Computed values

r2SCAN + a Boltzmann size-effect model gives PbPt (P6₃/mmc) ((101̄0)-oriented single crystal, current in the (101̄0) plane at 90° to [1̄21̄0], completely diffuse boundary scattering at the surfaces) (remark: not checked against measurements; its bulk resistivity comes from a calculation that missed its lab check) a thin-film resistivity at 295 K and 5 nm thickness of 50.3 μΩ-cm, a thin-film resistivity at 295 K and 10 nm thickness of 38.9 μΩ-cm and a thin-film resistivity at 295 K and 20 nm thickness of 32.7 μΩ-cm. optB88-vdW//rev-vdW-DF2 gives CH₃C* → CH₂C* + H* on Al/Ni-terminated NiAl(110) (remark: the same calculation in rev-vdW-DF2 missed its lab check) an Ea from the adsorbed reactant of 0.94 eV. PBEsol on HSE06 geometries predicts that the B interstitial in α-quartz O₂Si (P3₂21) (charge +2, spin 1/2, about C1 symmetry, nucleus: Si with 4 O at 1.56 to 1.71 Å and 1 B at 2.33 Å, 2.33 Å from the atom with the most spin) (remark: this charge is never the stable one; the isotropic part lacks core polarization) has a ²⁹Si Fermi contact term of -16.6 MHz and an axial spin-dipolar term b of the ²⁹Si A-tensor (A∥ = a_iso + 2b) of -0.48 MHz. r2SCAN gives the (101)[010] symmetric tilt grain boundary in C11b WSi2 (0 K tensile test along the boundary normal without Poisson contraction, 24-site bicrystal, smallest width 3.2 Å, boundary separation 12 Å, cutoff energy 450 eV, strain referenced to the pristine bicrystal length, tensile positive) (remark: not fully relaxed) a normal component of stress at 16.5% extension of 25.7 GPa and a normal component of stress at 18% extension of 28.1 GPa. r2SCAN predicts that O_i in a TiN(001)/a-SiO₂/TiN(001) stack with 1.7 extra O atoms/nm² (interface #2, 1.8 Å from the electrode's outermost atomic layer, 8.6×10¹³/cm²) (remark: one site in one model; not checked against measurements) has a defect formation energy at the electrode Fermi level, referenced to O₂ molecules of -4.30 eV. LAK on r2SCAN geometries predicts that an In atom (bonded to 5 O; 3.78 Å from the defect) at an O vacancy holding one H (charge +1; as H on metal; the missing O was bonded to 3 In and 1 Zn; nearest metals Zn at 1.6 Å, In at 2.1 Å, In at 2.6 Å, Zn at 3.0 Å and In at 3.0 Å) in In-Ga-Zn oxide (amorphous, 5:1:3 metal atomic ratio) (remark: such values missed their lab check, which had only other elements; a learned potential made the glass) has a quadrupole coupling constant C_Q of ¹¹⁵In of -215 MHz. DLPNO-CCSD(T)/CBS//B3LYP-D4 plus ωB97M-V/SMD solvation predicts that the aqueous-phase hydrolysis of the Si-O linkage by water in the Si(OSiH₃)₂F-OSiH₃ cluster representing SiO₂ (pure water, 3 explicit water molecules added, via the associative pathway) (remark: this method missed its lab check; the change with temperature is unreliable) has a log10(k_Eyring/s⁻¹) per bond at 80 °C in pure water of -1.0 and a log10(k_Eyring/s⁻¹) per bond at 160 °C in pure water of -0.3. RPBE//rev-vdW-DF2 predicts that the step in which adsorbed MoCl₄ and adsorbed Al react to give adsorbed MoCl₃ and adsorbed AlCl on Mo(110) (remark: the saddle is only one stage's, and another may be higher; DFT didn't follow the whole path) has a ΔE‡ from the separately adsorbed reactants of 0.61 eV.